Sn2ZnNa2S6 (space group Fdd2, No. 43), Hg_{Na}, 1 out of 8 by HSE -> lattice parameter a 13.02 Å, lattice parameter b 23.99 Å, lattice parameter c 7.405 Å, average distance from the impurity site to the 4 nearest atoms 2.963 Å, relative change in mean atomic volume 0.461 %
Mn3N2 (space group I4/mmm), Ag substituting for Mn (5-fold site), 1 in 24 by r²SCAN (remark: doubtful) -> substitution energy 2.99 eV
Cu3CaS3 (space group R-3, No. 148) by HSE -> electronic density of states near the Fermi level (within about 0.4 eV) 0.462 states/eV per atom
Co5Se8 (space group I-4m2, No. 119), neutral V_{Co} (6-fold site), supercell size: 26 atoms by r²SCAN -> average outward breathing displacement of the defect's nearest neighbours 0.002 Å, max. displacement of host atoms 0.380 Å
rutile SnO2 (space group P42/mnm), Ru substituting for Sn, 1 in 8 by MS-B86bl -> total spin magnetic moment of the cell 2 μ_B, largest local spin magnetic moment μ_spin 1.486 μ_B
Sr2AgBi (space group Fm-3m) by r²SCAN -> cell volume per atom 32.4 Å³ per atom
In4Mg7Ca3 (space group P-1, No. 2), Y_{Ca} (18-fold site), 1 out of 6 by optPBE-vdW -> electronic density of states near the Fermi level (within about 0.4 eV) 0.482 states/eV per atom
SnZnAgZr (space group Pmmm, No. 47), neutral Zr_{Zn}, 32 atoms per supercell, pure elements as reference by HSE (remark: doubtful: it includes the strain energy of another functional's geometry) -> energy of formation 0.34 eV
RhSr2(111) surface (space group Fm-3m, No. 225), film thickness 8.3 Å by SevenNet-l3i5 (machine-learned potential) -> γ_surf 0.19 J m-2
Cu5Pd6Ta (space group Cmmm, No. 65) by optB88-vdW (remark: doubtful: it includes the strain energy of another functional's geometry) -> ΔH_f -0.22 eV per atom
Mo2WTa2Si3 (space group C2/c, No. 15), Hf_{Ta}, 1 out of 8 by r²SCAN -> lattice parameter a 11.02 Å, lattice parameter b 9.698 Å, lattice parameter c 5.036 Å, average distance from the impurity site to the 15 nearest atoms 2.941 Å, relative change in mean atomic volume 0.646 %
Mg3Y3AgZn2 (space group P31m) by GGA-PBEsol -> electronic density of states near the Fermi level (within about 0.4 eV) 0.861 states/eV per atom